First-principles data

InBiO3 (010) surface (Pna21), 5.6 Å thick film
functional: r²SCAN
ionization energy: 5.44 eV

In3AuBa (100) surface (I4mm), 7.1 Å thick film
functional: r²SCAN
remark: doubtful
density of states within about 0.2 eV of the Fermi level: 0.511 states/eV per atom

TiCaF6 (C2/m)
functional: r2SCAN+rVV10
calculated smallest direct gap: 5.407 eV

CuSO4 (P-42c), neutral Ar interstitial defect (Ar(i)), 24-atom host supercell
functional: r²SCAN
density of states within about 0.4 eV of the Fermi level: 0.162 states/eV per atom
spin polarisation near the Fermi level: -31.23 %
net spin moment of the cell: 3.755 μB
largest spin moment on one atom: 0.673 μB

Pt3PdS4 (P42/m)
functional: PBE0
calculated widest gap near the Fermi level: 1.952 eV
calculated gap between filled and empty levels: 1.952 eV

Sc8CN3S3 (R-3m), neutral S-on-C antisite (S(C)), 60-atom host supercell, chemical potentials taken from the elemental phases
functional: PET-OMAD-S (machine-learned potential)
formation energy: -1.79 eV

ordered W0.25Mo0.75SSe (Pmm2), neutral Se-on-Mo antisite (Se(Mo)) (site 1 of 3), 24-atom host supercell
functional: r2SCAN+rVV10
mean outward shift of the defect site's first shell of neighbours: 0.080 Å
largest shift of a host atom: 0.124 Å

Mg3S2Se (Immm), (100) surface, 9.3 Å film
functional: GGA-PBEsol
ionization energy: 4.91 eV